Simulation summary

formula; space group; case; theory; remark; result
Co₃BiO₈; No. 166; 20 GPa; DFT (r2SCAN); -; "cell length a 5.265 Å; c lattice constant 15.11 Å; crystallographic density Dx 7.057 g/cm^3; mean NN distance 1.864 Å; average distance from the Bi site to its 6 nearest neighbors 2.110 Å"
NpSi; No. 11; ε_biax = +1.5% in the (100) plane; DFT-PBEsol; doubtful: this method may have relaxed the cell to another structure than the given one; "cell length a 4.775 Å; unit cell dimension b 3.634 Å; c lattice constant 8.728 Å; crystallographic density Dx 11.63 g/cm^3; mean NN distance 2.647 Å; shortest bond length from Np to its first coordination sphere 2.856 Å"